Calculated properties

1. tetragonal Ga2Ni2Sr (space group I4/mmm): SevenNet-0 (machine-learned potential) elastic stiffness coefficient c44 8.14 GPa, Poisson's ratio (Voigt–Reuss–Hill average) 0.397, longitudinal wave velocity of the polycrystalline aggregate 3.364 km s⁻¹, transverse wave speed c_T in a polycrystalline solid 1.392 km s⁻¹, θ_D^el 176.3 K
2. tetragonal ordered NaIn0.5Ga0.5S2 (space group I-4): DFT (r2SCAN) elastic stiffness coefficient c44 20.58 GPa, maximum zone-centre vibrational frequency of the computational cell 364.4 1/cm, Poisson's ratio (Voigt–Reuss–Hill average) 0.349, longitudinal wave velocity of the polycrystalline aggregate 4.053 km s⁻¹, transverse wave speed c_T in a polycrystalline solid 1.951 km s⁻¹, θ_D^el 224.4 K
3. CdIn2SiAs4 (space group I-42m): DFT (PBEsol) elastic stiffness coefficient c44 39.32 GPa, Poisson's ratio (Voigt–Reuss–Hill average) 0.295, longitudinal wave velocity of the polycrystalline aggregate 4.312 km s⁻¹, transverse wave speed c_T in a polycrystalline solid 2.326 km s⁻¹, θ_D^el 261.1 K
4. tetragonal Ir5Sc4Y (space group P4/mmm): DFT (PBEsol) elastic stiffness coefficient c44 80.24 GPa, Poisson's ratio (Voigt–Reuss–Hill average) 0.294, longitudinal wave velocity of the polycrystalline aggregate 4.830 km s⁻¹, transverse wave speed c_T in a polycrystalline solid 2.607 km s⁻¹, θ_D^el 338.3 K
5. Li2TlI3 (space group P-4m2): WC elastic stiffness coefficient c44 3.93 GPa, Poisson's ratio (Voigt–Reuss–Hill average) 0.363, longitudinal wave velocity of the polycrystalline aggregate 2.229 km s⁻¹, transverse wave speed c_T in a polycrystalline solid 1.034 km s⁻¹, θ_D^el 107.2 K
6. rhombohedral Co4MnTe6 (space group R-3): DFT (r2SCAN) (remark: not the ground state; doubtful) elastic stiffness coefficient c44 36.92 GPa, maximum zone-centre vibrational frequency of the computational cell 225.3 1/cm, Poisson's ratio (Voigt–Reuss–Hill average) 0.312, longitudinal wave velocity of the polycrystalline aggregate 3.913 km s⁻¹, transverse wave speed c_T in a polycrystalline solid 2.046 km s⁻¹, θ_D^el 248.4 K
7. rhombohedral SnFe3Ge (space group R-3m): PET-OMat-S (machine-learned potential) elastic stiffness coefficient c44 48.53 GPa, Poisson's ratio (Voigt–Reuss–Hill average) 0.280, longitudinal wave velocity of the polycrystalline aggregate 4.765 km s⁻¹, transverse wave speed c_T in a polycrystalline solid 2.633 km s⁻¹, θ_D^el 353.5 K
8. trigonal V7Ti5 (space group P-3m1): MEAM (force field) elastic stiffness coefficient c44 57.09 GPa, Poisson's ratio (Voigt–Reuss–Hill average) 0.321, longitudinal wave velocity of the polycrystalline aggregate 6.508 km s⁻¹, transverse wave speed c_T in a polycrystalline solid 3.342 km s⁻¹, θ_D^el 447.3 K
9. tetragonal Zn2Cu2Ca (space group I4/mmm): SevenNet-0 (machine-learned potential) elastic stiffness coefficient c44 15.57 GPa, Poisson's ratio (Voigt–Reuss–Hill average) 0.388, longitudinal wave velocity of the polycrystalline aggregate 3.804 km s⁻¹, transverse wave speed c_T in a polycrystalline solid 1.625 km s⁻¹, θ_D^el 209.0 K
10. cubic V4SbSe8 (space group F-43m): DFT (PBEsol) elastic stiffness coefficient c44 20.25 GPa, maximum site-projected spin moment 0.853 Bohr magnetons, Poisson's ratio (Voigt–Reuss–Hill average) 0.351, longitudinal wave velocity of the polycrystalline aggregate 3.852 km s⁻¹, transverse wave speed c_T in a polycrystalline solid 1.845 km s⁻¹, θ_D^el 225.6 K
11. rhombohedral Sn2Ca (space group R-3m): SevenNet-0 (machine-learned potential) elastic stiffness coefficient c44 11.53 GPa, Poisson's ratio (Voigt–Reuss–Hill average) 0.351, longitudinal wave velocity of the polycrystalline aggregate 2.931 km s⁻¹, transverse wave speed c_T in a polycrystalline solid 1.405 km s⁻¹, θ_D^el 149.0 K
12. rhombohedral Ga4Pt2RhBa (space group R-3m): MACE-MPA-0 (machine-learned potential) elastic stiffness coefficient c44 39.46 GPa, Poisson's ratio (Voigt–Reuss–Hill average) 0.314, longitudinal wave velocity of the polycrystalline aggregate 3.609 km s⁻¹, transverse wave speed c_T in a polycrystalline solid 1.879 km s⁻¹, θ_D^el 231.5 K
13. hexagonal NbTiZr2N4 (space group P-6m2): PET-MAD-S 1.6 (machine-learned potential) elastic stiffness coefficient c44 152.2 GPa, Poisson's ratio (Voigt–Reuss–Hill average) 0.203, longitudinal wave velocity of the polycrystalline aggregate 8.192 km s⁻¹, transverse wave speed c_T in a polycrystalline solid 5.003 km s⁻¹, θ_D^el 738.1 K
14. hexagonal RuMgAs (space group P-62m): PET-MAD-S 1.6 (machine-learned potential) elastic stiffness coefficient c44 66.56 GPa, Poisson's ratio (Voigt–Reuss–Hill average) 0.255, longitudinal wave velocity of the polycrystalline aggregate 5.642 km s⁻¹, transverse wave speed c_T in a polycrystalline solid 3.238 km s⁻¹, θ_D^el 428.6 K
15. tetragonal Ga11Ti5 (space group P4mm): MACE-MPA-0 (machine-learned potential) elastic stiffness coefficient c44 55.31 GPa, Poisson's ratio (Voigt–Reuss–Hill average) 0.276
16. chalcopyrite SnCdSb2: WC elastic stiffness coefficient c44 23.10 GPa, Poisson's ratio (Voigt–Reuss–Hill average) 0.319, longitudinal wave velocity of the polycrystalline aggregate 3.416 km s⁻¹, transverse wave speed c_T in a polycrystalline solid 1.762 km s⁻¹, θ_D^el 179.8 K
17. tetragonal AgAu2Pd9 (space group P4/mmm): PET-OMAD-S (machine-learned potential) elastic stiffness coefficient c44 64.27 GPa, Poisson's ratio (Voigt–Reuss–Hill average) 0.386
18. hexagonal Ga2PdPtZr2 (space group P-6m2): MACE-MPA-0 (machine-learned potential) elastic stiffness coefficient c44 43.68 GPa, Poisson's ratio (Voigt–Reuss–Hill average) 0.329, longitudinal wave velocity of the polycrystalline aggregate 4.489 km s⁻¹, transverse wave speed c_T in a polycrystalline solid 2.268 km s⁻¹, θ_D^el 292.0 K
19. LiFeHf2O6 (space group R3): hybrid DFT (HSE06) elastic stiffness coefficient c44 59.40 GPa, maximum site-projected spin moment 4.193 Bohr magnetons, Poisson's ratio (Voigt–Reuss–Hill average) 0.294, longitudinal wave velocity of the polycrystalline aggregate 5.666 km s⁻¹, transverse wave speed c_T in a polycrystalline solid 3.061 km s⁻¹, θ_D^el 452.2 K
20. tetragonal Cu2MgI4 (space group I-42m): GFN1-xTB (tight binding) elastic stiffness coefficient c44 13.56 GPa, Poisson's ratio (Voigt–Reuss–Hill average) 0.271, longitudinal wave velocity of the polycrystalline aggregate 2.687 km s⁻¹, transverse wave speed c_T in a polycrystalline solid 1.506 km s⁻¹, θ_D^el 155.6 K
21. TaPt (space group P4/nmm): EAM (force field) (remark: doubtful: it relaxed to a cell whose proportions differ from the given one's by over 8%) elastic stiffness coefficient c44 78.20 GPa, Poisson's ratio (Voigt–Reuss–Hill average) 0.391
22. CaAuAs (space group P-6m2): MACE-MPA-0 (machine-learned potential) elastic stiffness coefficient c44 17.84 GPa, Poisson's ratio (Voigt–Reuss–Hill average) 0.306, longitudinal wave velocity of the polycrystalline aggregate 3.437 km s⁻¹, transverse wave speed c_T in a polycrystalline solid 1.816 km s⁻¹, θ_D^el 212.4 K
23. cubic TiScBa2O6 (space group Fm-3m): DFT (PBEsol) elastic stiffness coefficient c44 77.10 GPa, maximum site-projected spin moment 0.125 Bohr magnetons, Poisson's ratio (Voigt–Reuss–Hill average) 0.267, longitudinal wave velocity of the polycrystalline aggregate 6.745 km s⁻¹, transverse wave speed c_T in a polycrystalline solid 3.801 km s⁻¹, θ_D^el 530.6 K
24. rhombohedral LaFAt2 (space group R3m): PET-MAD-S 1.6+D3(BJ) (machine-learned potential) elastic stiffness coefficient c44 9.31 GPa, Poisson's ratio (Voigt–Reuss–Hill average) 0.269